Within DFT-r2SCAN, an O atom (bonded to 2 Ga and 1 Zn at 1.83 to 2.03 Å) in low-density amorphous InGaZnO4 (5.24 g/cm³) (quenched structure 4, no defects) (remark: such values missed their lab check; a learned potential made the glass; the sign means little, as η is near 1) is found to have an oxygen-17 quadrupolar coupling C_Q of -4.06 MHz and a quadrupolar asymmetry parameter η_Q of 0.93.
Within HSE06 on r²SCAN geometries, an O atom (bonded to 4 In; 2.79 Å from the defect) at interstitial H (charge -1; as H on metal; nearest metals Zn at 1.7 Å, In at 1.9 Å, Zn at 2.3 Å, In at 2.7 Å and In at 3.3 Å) in amorphous In-Ga-Zn oxide (In:Ga:Zn = 3:1:1) (remark: such values missed their lab check; a learned potential made the glass; usually not the lowest form at this charge; includes a lasting rearrangement of the glass) is found to have an oxygen-17 quadrupolar coupling C_Q of 1.34 MHz.
Within HSE06 on r²SCAN geometries, an O atom (bonded to 2 Ga and 1 Zn; 3.11 Å from the defect) at an O vacancy holding one H (charge -1; as H on metal; the missing O was bonded to 3 Ga; nearest metals Ga at 1.9 Å, Ga at 1.9 Å, Ga at 2.3 Å, Zn at 3.2 Å and Ga at 3.3 Å) in amorphous gallium zinc oxide with an atomic Ga:Zn ratio of 2:1 (remark: such values missed their lab check; a learned potential made the glass; metals trap two of the electrons, and in HSE06 such forms are almost never as stable as charge +1) is found to have an oxygen-17 quadrupolar coupling C_Q of 4.96 MHz.
Within LAK on r²SCAN geometries, an O atom (bonded to 3 Ga; 3.30 Å from the defect) at interstitial H (charge -1; as H on metal; nearest metals Ga at 1.8 Å, In at 1.9 Å, In at 2.7 Å, Ga at 2.9 Å and Ga at 3.4 Å) in amorphous indium gallium oxide with an atomic In:Ga ratio of 1:2 (remark: such values missed their lab check; a learned potential made the glass; usually not the lowest form at this charge) is found to have an oxygen-17 quadrupolar coupling C_Q of 6.06 MHz.
Within LAK on r²SCAN geometries, an O atom (bonded to 3 Ga at 1.89 to 1.94 Å) (the higher in coupling of 2 such) in am-Ga2O3 (quenched structure 3, no defects) (remark: such values missed their lab check; a learned potential made the glass) is found to have an oxygen-17 quadrupolar coupling C_Q of 7.09 MHz.
An O atom (bonded to 3 In and 1 Ga; 2.80 Å from the defect) at an O vacancy holding one H (charge -1; as H on metal; the missing O was bonded to 3 In and 1 Ga; nearest metals Ga at 2.0 Å, In at 2.3 Å, In at 2.3 Å, In at 2.8 Å and Zn at 3.5 Å) in amorphous In-Ga-Zn oxide (In:Ga:Zn = 3:2:1) was studied in DFT-r2SCAN (remark: such values missed their lab check; a learned potential made the glass; it may ionize in a larger cell; metals trap two of the electrons, and in HSE06 such forms are almost never as stable as charge +1; includes a lasting rearrangement of the glass), where its oxygen-17 quadrupolar coupling C_Q equals 1.73 MHz and its quadrupolar asymmetry parameter η_Q equals 0.70.
Within HSE06 on r²SCAN geometries, an O atom (bonded to 2 In and 2 Zn at 1.92 to 2.44 Å) in amorphous indium zinc oxide with an atomic In:Zn ratio of 1:1 (quenched structure 2, no defects) (remark: such values missed their lab check; a learned potential made the glass) is found to have an oxygen-17 quadrupolar coupling C_Q of -1.35 MHz.
An O atom (bonded to 2 In and 1 Ga; 2.59 Å from the defect) at an O vacancy holding one H (charge +1; as H on metal; the missing O was bonded to 2 In, 1 Ga and 1 Zn; nearest metals In at 2.0 Å, In at 2.2 Å, Ga at 2.3 Å, Zn at 2.9 Å and Ga at 3.3 Å) in amorphous In-Ga-Zn oxide (In:Ga:Zn = 3:1:2) was studied in HSE06 on r²SCAN geometries (remark: such values missed their lab check; a learned potential made the glass), where its oxygen-17 quadrupolar coupling C_Q equals 5.74 MHz.
Within LAK on r²SCAN geometries, an O atom (bonded to 2 In and 2 Zn; 2.76 Å from the defect) at an O vacancy (charge +2; the missing O was bonded to 1 In, 1 Ga and 1 Zn; nearest metals In at 2.3 Å, Zn at 2.5 Å, Ga at 2.7 Å, In at 3.4 Å and In at 3.5 Å) in amorphous In-Ga-Zn-O (In:Ga:Zn = 1:1:4) (remark: such values missed their lab check; a learned potential made the glass) is found to have an oxygen-17 quadrupolar coupling C_Q of 2.63 MHz.
Within HSE06 on r²SCAN geometries, an O atom (bonded to 2 In, 1 Ga and 1 Zn; 2.94 Å from the defect) at an O vacancy holding one H (charge +1; as H on metal; the missing O was bonded to 1 In, 1 Ga and 2 Zn; nearest metals Ga at 1.8 Å, Zn at 1.9 Å, In at 2.4 Å, Zn at 2.6 Å and Ga at 3.6 Å) in amorphous In-Ga-Zn-O (In:Ga:Zn = 1:3:2) (remark: such values missed their lab check; a learned potential made the glass; the sign means little, as η is near 1) is found to have an oxygen-17 quadrupolar coupling C_Q of -3.11 MHz.
Within HSE06 on r²SCAN geometries, an O atom (bonded to 1 In and 3 Zn; 3.42 Å from the defect) at interstitial H (charge +1; as a hydroxyl; nearest metals Zn at 2.3 Å, Zn at 2.4 Å, Zn at 2.5 Å, Zn at 2.6 Å and Zn at 2.7 Å) in amorphous In-Zn oxide (In:Zn = 1:3) (remark: such values missed their lab check; a learned potential made the glass) is found to have an oxygen-17 quadrupolar coupling C_Q of 2.19 MHz.
An O atom (bonded to 3 In and 1 Zn; 3.79 Å from the defect) at interstitial H (charge +1; as a hydroxyl; nearest metals In at 2.6 Å, In at 2.8 Å, In at 2.8 Å, In at 3.0 Å and Ga at 3.1 Å) in amorphous In-Ga-Zn-O (In:Ga:Zn = 2:1:1) was studied in LAK on r²SCAN geometries (remark: such values missed their lab check; a learned potential made the glass), where its oxygen-17 quadrupolar coupling C_Q equals 1.56 MHz.
Within r²SCAN with semicore states, an O atom (bonded to 3 Ga and 1 Zn at 1.86 to 2.24 Å) in amorphous In-Ga-Zn-O (In:Ga:Zn = 1:4:1) (quenched structure 2, no defects) (remark: such values missed their lab check; a learned potential made the glass) is found to have an oxygen-17 quadrupolar coupling C_Q of 1.33 MHz.
Within DFT-r2SCAN, an O atom (bonded to 1 In, 1 Ga and 2 Zn; 2.81 Å from the defect) at interstitial H (charge -1; as H on metal; nearest metals Zn at 1.7 Å, In at 1.8 Å, Zn at 2.6 Å, Zn at 3.1 Å and Ga at 3.2 Å) in amorphous In-Ga-Zn-O (In:Ga:Zn = 5:1:3) (remark: such values missed their lab check; a learned potential made the glass; usually not the lowest form at this charge) is found to have an oxygen-17 quadrupolar coupling C_Q of -2.61 MHz and a quadrupolar asymmetry parameter η_Q of 0.40.
An O atom (bonded to 4 Zn; 2.52 Å from the defect) at an O vacancy (charge +2; the missing O was bonded to 1 In, 1 Ga and 2 Zn; nearest metals Zn at 1.7 Å, In at 2.3 Å, Ga at 2.5 Å, Zn at 3.1 Å and Zn at 3.3 Å) in amorphous In-Ga-Zn-O (In:Ga:Zn = 1:1:2) was studied in LAK on r²SCAN geometries (remark: such values missed their lab check; a learned potential made the glass; includes a lasting rearrangement of the glass), where its oxygen-17 quadrupolar coupling C_Q equals -1.44 MHz.
Within LAK on r²SCAN geometries, an O atom (bonded to 1 In and 3 Zn; 2.79 Å from the defect) at an O vacancy holding one H (charge -1; as H on metal; the missing O was bonded to 2 Ga and 2 Zn; nearest metals Ga at 1.3 Å, Zn at 1.8 Å, Zn at 2.0 Å, Zn at 3.1 Å and Ga at 3.6 Å) in amorphous In-Ga-Zn-O (In:Ga:Zn = 1:3:6) (remark: such values missed their lab check; a learned potential made the glass; metals trap two of the electrons, and in HSE06 such forms are almost never as stable as charge +1; includes a lasting rearrangement of the glass) is found to have an oxygen-17 quadrupolar coupling C_Q of 3.50 MHz.